Simulation summary

r²SCAN gives BaIr2Tl5 (Immm) a mean atomic volume of 26.2 Å³ per atom. BEEF-vdW gives Au4In3Sb (I4/mmm) (remark: doubtful: it includes the strain energy of another functional's geometry) a formation energy per atom of -0.09 eV/atom. rev-vdW-DF2 predicts that W2Re3S6Se4 (Cm) has a density of states within about 0.4 eV of the Fermi energy of 0.352 states/eV per atom. HSE06 predicts that Ba6MoWO12 (R-3) (-2% biaxial strain in the (10-10) plane) has a mean atomic volume of 17.9 Å³ per atom.